Computed values

Within r2SCAN, the (11-20) surface of ordered Mg$_{0.5}$Cd$_{0.5}$Se$_{0.5}$Te$_{0.5}$ (R3m) (film 4.4 angstroms in thickness) is found to have an EA of 3.15 eV.
Within HSE06, the (010) surface of In2Al2AsSb3 (P1) (8.8 Å film) is found to have an EA of 3.78 eV.